First-principles data

GaScO3 (R-3, No. 148) | PBEsol | energy of mixing from Ga2O3 and Sc2O3 in the R-3 structure 1.969 meV/atom